Calculated properties

Compound; Space group; Case; Method; Result
KNbO2; P-6m2; -; G0W0 from r2SCAN; calculated excess of the least direct gap over the band gap by G0W0, before the exciton 0.40 eV
LaRh2P2; P4/nmm; (112) surface plane; r2SCAN meta-GGA; work function 3.86 eV
Sr3Mg3Te2O12; Ia-3d; -; r2SCAN+rVV10; "shear modulus 62 GPa; Young's modulus 158 GPa"
Ti2OTe2; I4/mmm; -; r2SCAN meta-GGA; volume 23.5 Å³/atom
NaSi6N4; Cc; -; r2SCAN meta-GGA; "shear modulus 89 GPa; Young's modulus 220 GPa"
BaPtAs; P213; -; r2SCAN meta-GGA; volume 25.8 Å³/atom
Cu2GaAlO4; R-3m; nitrogen-on-oxygen substitution; the study of a defect (r2SCAN, against HSE06's band edges, with one trapped carrier's self-interaction removed); defect's formation energy in mid-gap, under the growth that favours it 2.91 eV
Fe7N2; C2221; (100) surface; r2SCAN meta-GGA; surface energy 1.99 J/m2
B3ON2F; Pnma; -; r2SCAN+rVV10; calculated band gap 5.57 eV
Nb3TeS3; P63/m; (11-20) surface plane; r2SCAN+rVV10; work function 4.62 eV
CaMgCuH5; Ama2; -; r2SCAN meta-GGA; magnetic moment 0.00 μB/atom
Na2SnO3; C2/c; -; r2SCAN meta-GGA; "density 4.90 g/cm³; energy above competing phases -107 meV/atom; cohesive energy 4.25 eV/atom"
Tl2WO4; P-1; (10-1) surface plane; r2SCAN+rVV10; surface energy 0.22 J/m2
MgNi2Bi; Fm-3m; -; r2SCAN meta-GGA; formation energy 0.05 eV/atom
Sc17Zr18Mo; P312; -; GGA-PBEsol; "density 5.13 g/cm³; energy above competing phases 52 meV/atom; states at Fermi level 1.30 per eV per atom"
NiCuAl3; P-3m1; -; r2SCAN meta-GGA; volume 14.1 Å³/atom
AsS3; P1; -; r2SCAN+rVV10; exfoliation energy 11.6 meV/Å²
InGaSeS2; P-3m1; -; G0W0 from r2SCAN; calculated band gap by G0W0 2.20 eV
Sc6Hf2N7; P-3m1; dilute O impurity; GGA-PBEsol; "heat of solution of O on N's site -7.39 eV; heat of solution of O on N's site at saturation -0.77 eV; change of volume by one atom of O on N's site -0.9 Å³"
Nb3MoCrSiB2; Fmm2; -; r2SCAN meta-GGA; formation energy -0.62 eV/atom
Cs2RbBi2Ta3O12; Cm; -; r2SCAN+rVV10; "density 7.79 g/cm³; energy above competing phases 91 meV/atom; cohesive energy 5.76 eV/atom"
SnGe2Si; I-42d; -; an optimally tuned hybrid (PBE-based); "tuned share of exact exchange at short range 22.9 %; spread of the Wannier function that it's tuned on 5.19 Å²"
HfBi2; Pnnm; -; r2SCAN+rVV10; "density 12.48 g/cm³; energy above competing phases 13 meV/atom; cohesive energy 4.12 eV/atom; states at Fermi level 0.22 per eV per atom"
Bi3HfTiTa11O36; P1; -; r2SCANh; "density 8.79 g/cm³; energy above competing phases 34 meV/atom"